Computed values

Boltzmann transport at a constant relaxation time (r2SCAN's bands fitted to HSE06's, with spin-orbit coupling) run on HfTeS in P2/m, temperature: 600, bands: hse06, doping: 20 finished: Seebeck coefficient at 600 K and an electron concentration of 10²⁰ cm⁻³ in the constant relaxation time approximation = -188 μV/K, transport effective mass of electrons for n = 10²⁰ cm⁻³ at 600 K = 0.65 m_0, Nv*K* for electrons (n = 10²⁰ cm⁻³, T = 600 K) = 3.4, power factor S²σ at optimal electron doping at 600 K for a relaxation time of 10 fs = 29.1 μW/(cm K²), n-type PF_max (best axis, 600 K, τ = 10 fs) = 64.5 μW/(cm K²), best-to-worst-axis S²σ ratio at 600 K, at the electron concentration that maximises the best-axis S²σ = 23.0
Boltzmann transport at a constant relaxation time (r2SCAN's bands fitted to HSE06's, with spin-orbit coupling) run on BaTe2 in I4/mmm, temperature: 600, bands: hse06, doping: 20 finished: Seebeck coefficient at 600 K and an electron concentration of 10²⁰ cm⁻³ in the constant relaxation time approximation = -346 μV/K, transport effective mass of electrons for n = 10²⁰ cm⁻³ at 600 K = 0.66 m_0, Nv*K* for electrons (n = 10²⁰ cm⁻³, T = 600 K) = 11.6, power factor S²σ at optimal electron doping at 600 K for a relaxation time of 10 fs = 132.6 μW/(cm K²), n-type PF_max (best axis, 600 K, τ = 10 fs) = 381.2 μW/(cm K²), best-to-worst-axis S²σ ratio at 600 K, at the electron concentration that maximises the best-axis S²σ = 26.3